DFT results

1. BaAl2H2 (P-3m1): PET-OMAD-S (machine-learned potential) elastic stiffness c44 40.19 GPa, ν_VRH 0.173, polycrystalline P-wave velocity 4.782 km/s, polycrystalline transverse sound velocity 3.008 km/s, Debye temperature from elastic constants 378.4 K
2. In2GaAlSb4 (P-4m2): DFT-PBEsol elastic stiffness c44 30.37 GPa, ν_VRH 0.282, hardness (Vickers, empirical estimate) 3.547 GPa, polycrystalline P-wave velocity 3.811 km/s, polycrystalline transverse sound velocity 2.099 km/s, Debye temperature from elastic constants 220.2 K
3. TaRhP (P-62m): MACE-MPA-0 (machine-learned potential) elastic stiffness c44 102.1 GPa, ν_VRH 0.328, polycrystalline P-wave velocity 5.426 km/s, polycrystalline transverse sound velocity 2.745 km/s, Debye temperature from elastic constants 377.6 K
4. Mg2ScCu (F-43m): hybrid DFT (HSE06) elastic stiffness c44 51.04 GPa, ν_VRH 0.257, polycrystalline P-wave velocity 5.417 km/s, polycrystalline transverse sound velocity 3.097 km/s, Debye temperature from elastic constants 384.1 K
5. Cs2AuBr (Fm-3m): DFT-PBEsol elastic stiffness c44 9.34 GPa, ν_VRH 0.240, polycrystalline P-wave velocity 2.145 km/s, polycrystalline transverse sound velocity 1.255 km/s, Debye temperature from elastic constants 123.7 K
6. MoCrN (P4/nmm): MACE-MPA-0 (machine-learned potential) elastic stiffness c44 65.74 GPa, ν_VRH 0.351, polycrystalline P-wave velocity 6.867 km/s, polycrystalline transverse sound velocity 3.292 km/s, Debye temperature from elastic constants 498.0 K
7. CaRuSi2 (P4/mmm): PET-OMAD-S (machine-learned potential) elastic stiffness c44 72.95 GPa, ν_VRH 0.268, polycrystalline P-wave velocity 6.151 km/s, polycrystalline transverse sound velocity 3.466 km/s, Debye temperature from elastic constants 455.9 K
8. ScZrBi (I4/mmm): PET-OMAD-S (machine-learned potential) elastic stiffness c44 32.18 GPa, ν_VRH 0.303, polycrystalline P-wave velocity 3.926 km/s, polycrystalline transverse sound velocity 2.086 km/s, Debye temperature from elastic constants 242.6 K
9. Ba2Zn2SiPb (P-6m2): MACE-MPA-0 (machine-learned potential) elastic stiffness c44 19.82 GPa, ν_VRH 0.285, polycrystalline P-wave velocity 3.231 km/s, polycrystalline transverse sound velocity 1.772 km/s, Debye temperature from elastic constants 187.8 K
10. SrNi2Zn3 (P6/mmm): PET-OMat-S (machine-learned potential) elastic stiffness c44 45.51 GPa, ν_VRH 0.298, polycrystalline P-wave velocity 4.375 km/s, polycrystalline transverse sound velocity 2.346 km/s, Debye temperature from elastic constants 303.9 K
11. Ga5AlPBi5 (P3m1): DFT-PBEsol elastic stiffness c44 18.16 GPa, ν_VRH 0.302, polycrystalline P-wave velocity 3.273 km/s, polycrystalline transverse sound velocity 1.743 km/s, Debye temperature from elastic constants 187.2 K
12. Ga5PBi3Sb (R3m): PET-OMAD-S (machine-learned potential) elastic stiffness c44 18.85 GPa, ν_VRH 0.303, polycrystalline P-wave velocity 3.353 km/s, polycrystalline transverse sound velocity 1.781 km/s, Debye temperature from elastic constants 193.9 K
13. Ba2SrAg (P4mm): PET-OMAD-S (machine-learned potential) elastic stiffness c44 9.14 GPa, ν_VRH 0.229, polycrystalline P-wave velocity 2.353 km/s, polycrystalline transverse sound velocity 1.396 km/s, Debye temperature from elastic constants 131.5 K
14. HfPdAgCd (F-43m): hybrid DFT (HSE06) elastic stiffness c44 63.99 GPa, ν_VRH 0.373
15. Al6PAs4Sb (P3m1): PET-OMat-S (machine-learned potential) elastic stiffness c44 31.16 GPa, ν_VRH 0.263, hardness (Vickers, empirical estimate) 5.505 GPa, polycrystalline P-wave velocity 5.672 km/s, polycrystalline transverse sound velocity 3.215 km/s, Debye temperature from elastic constants 368.5 K
16. CaPtAu2 (P4/mmm): MACE-MPA-0 (machine-learned potential) elastic stiffness c44 36.04 GPa, ν_VRH 0.379, polycrystalline P-wave velocity 3.289 km/s, polycrystalline transverse sound velocity 1.452 km/s, Debye temperature from elastic constants 183.4 K
17. LiIn2SbS2 (I-4m2): DFT-PBEsol elastic stiffness c44 23.59 GPa, ν_VRH 0.306, polycrystalline P-wave velocity 3.648 km/s, polycrystalline transverse sound velocity 1.929 km/s, Debye temperature from elastic constants 217.0 K
18. LaHfCu2 (P4/mmm): PET-OMat-S (machine-learned potential) elastic stiffness c44 24.32 GPa, ν_VRH 0.348, polycrystalline P-wave velocity 3.499 km/s, polycrystalline transverse sound velocity 1.689 km/s, Debye temperature from elastic constants 207.6 K
19. ordered SrSe0.75Te0.25 (I4/mmm): PET-MAD-S 1.6 (machine-learned potential) elastic stiffness c44 20.64 GPa, ν_VRH 0.230, polycrystalline P-wave velocity 4.135 km/s, polycrystalline transverse sound velocity 2.448 km/s, Debye temperature from elastic constants 253.1 K
20. AgBSe2 (I-42d): SevenNet-l3i5 (machine-learned potential) (remark: doubtful: the cell is unstable against strain in DFT) elastic stiffness c44 18.63 GPa, ν_VRH 0.363, polycrystalline P-wave velocity 3.910 km/s, polycrystalline transverse sound velocity 1.812 km/s, Debye temperature from elastic constants 225.6 K
21. AgGaSiSe4 (I-4): PET-MAD-S 1.6 (machine-learned potential) elastic stiffness c44 28.22 GPa, ν_VRH 0.271, polycrystalline P-wave velocity 3.555 km/s, polycrystalline transverse sound velocity 1.992 km/s, Debye temperature from elastic constants 226.4 K
22. VMo (Pm-3m): DFT (LDA) elastic stiffness c44 56.86 GPa, ν_VRH 0.356, polycrystalline P-wave velocity 6.415 km/s, polycrystalline transverse sound velocity 3.030 km/s, Debye temperature from elastic constants 424.1 K
23. Ag2ZnI4 (P-42m): PET-MAD-S 1.6 (machine-learned potential) elastic stiffness c44 10.59 GPa, ν_VRH 0.337, polycrystalline P-wave velocity 2.240 km/s, polycrystalline transverse sound velocity 1.110 km/s, Debye temperature from elastic constants 111.9 K
24. ZnHfN2 (I-42d): PET-MAD-S 1.6 (machine-learned potential) elastic stiffness c44 80.37 GPa, ν_VRH 0.337, polycrystalline P-wave velocity 5.100 km/s, polycrystalline transverse sound velocity 2.527 km/s, Debye temperature from elastic constants 356.3 K